BiSbTe₃, sheet, +1% biaxial strain in its plane by DFT-LDA => energy relative to the unstrained cell 1.416 meV/atom, mean in-plane stress, positive in tension 0.755 N/m